First-principles data

r2SCAN+rVV10 predicts that Ce6 S12 Sb1 (R-3) has a states at the Fermi level of 1.09 per eV per atom. DFT-r2SCAN predicts that TaV2Ru3 (P4/mmm) has a states at the Fermi level of 0.74 per eV per atom. r2SCAN+rVV10 gives Ca3Pd4Bi8 intermetallic (Pbam) a states at the Fermi level of 0.37 per eV per atom. DFT-r2SCAN gives Fe2 P1 Si1 Y1 (I4mm) a states at the Fermi level of 0.51 per eV per atom. DFT-r2SCAN gives La2YAg5 intermetallic (I4/mmm) a states at the Fermi level of 0.80 per eV per atom. DFT-r2SCAN gives Ca2CuZn3 (Fmmm) a states at the Fermi level of 0.52 per eV per atom. DFT-r2SCAN gives Ba2AgGa4Sn3 intermetallic (P-4m2) a states at the Fermi level of 0.43 per eV per atom. DFT-r2SCAN predicts that WFeAl intermetallic (I4mm) has a states at the Fermi level of 0.43 per eV per atom. DFT-r2SCAN gives InGa4Sn2 (C2/c) a states at the Fermi level of 0.28 per eV per atom. r2SCAN+U predicts that Ba3FeO5 (Fmmm) has a states at the Fermi level of 0.28 per eV per atom. DFT-r2SCAN gives IrGaAl intermetallic (Pnma) a states at the Fermi level of 0.16 per eV per atom. DFT-r2SCAN predicts that MgRuGa (Pmmm) has a states at the Fermi level of 0.35 per eV per atom. DFT-r2SCAN gives La3IrPd intermetallic (C2/m) a states at the Fermi level of 0.79 per eV per atom. DFT-r2SCAN gives Sc2Ti3Co2 intermetallic (C2/m) a states at the Fermi level of 0.86 per eV per atom. DFT-r2SCAN predicts that Cu4Ag (Pmmn) has a states at the Fermi level of 0.27 per eV per atom. r2SCAN+U gives tetragonal perovskite SrCrO3 a states at the Fermi level of 0.57 per eV per atom. DFT-r2SCAN predicts that Fe3CoNi6 intermetallic (P2_1/m) has a states at the Fermi level of 0.62 per eV per atom. DFT-r2SCAN predicts that TiNiPd6 intermetallic (P4/mmm) has a states at the Fermi level of 0.68 per eV per atom. DFT-r2SCAN gives the strontium copper silicide SrCu5Si2 (Immm) a states at the Fermi level of 0.36 per eV per atom. DFT-r2SCAN predicts that LaNiZn2Al (Imm2) has a states at the Fermi level of 0.75 per eV per atom. DFT-r2SCAN predicts that the yttrium iron copper carbide Y2FeCuC (P4/mmm) has a states at the Fermi level of 0.40 per eV per atom. DFT-r2SCAN predicts that MoMnRhGe (F-43m) has a states at the Fermi level of 0.43 per eV per atom. DFT-r2SCAN gives PdAu3Sn4 intermetallic (P2/c) a states at the Fermi level of 0.39 per eV per atom. DFT-r2SCAN gives the cobalt palladium arsenide CoPd5As (P4/mmm) a states at the Fermi level of 0.29 per eV per atom.